r2SCAN+rVV10//rev-vdW-DF2 run on dissociation of adsorbed HI into adsorbed H and I on Mo(110) with 2.7 preadsorbed CH2CHCH2 per nm², 1.12 nm² cell (remark: the same calculation in rev-vdW-DF2 missed its lab check on clean surfaces' barriers) finished: activation barrier from the adsorbed reactant = 0.37 eV, reverse activation barrier from the separately adsorbed products = 3.04 eV
rev-vdW-DF2 run on H2O(a) → OH(a) + H(a) on the Ru(0001) surface with a preadsorbed fluorine density of 11.8 atoms/nm², 1.02 nm² cell (remark: this method missed its lab check on clean surfaces' barriers; the barrier may be too high, as the path starts above the reactants' lowest state) finished: activation barrier from the adsorbed reactant = 2.32 eV, reverse activation barrier from the separately adsorbed products = 0.79 eV, energy of the transition state relative to the gas-phase reactant = 0.85 eV, energy of the transition state less that on the clean surface, both relative to the gas = 0.66 eV
rev-vdW-DF2 run on bond scission of adsorbed CCCHCHO that gives CHCHCC* and O* on rhodium (100) (remark: this method missed its lab check) finished: activation barrier from the adsorbed reactant = 1.21 eV
RPBE//rev-vdW-DF2 run on BH3(a) → BH2(a) + H(a) on the Ir(111) surface with a preadsorbed chlorine density of 7.8 atoms/nm², 1.03 nm² cell (remark: the layer rearranges into a higher form than its reference, and a lower one may exist; the search may have missed a lower arrangement of the layer; the saddle is mainly another motion than the bond's breaking; further bonds break past the saddle; the top lies below the separated reactants or products) finished: activation barrier from the adsorbed reactant = 0.14 eV